{"formula": "amorphous-phase InGaZnO₄", "case": "O atom (bonded to 1 In, 1 Ga and 2 Zn at 1.85 to 2.44 Å), no defects, quench #3", "xc": "r2SCAN with semicore states", "remark": "such values missed their lab check; a learned potential made the glass", "C_Q(¹⁷O) [MHz]": 3.49}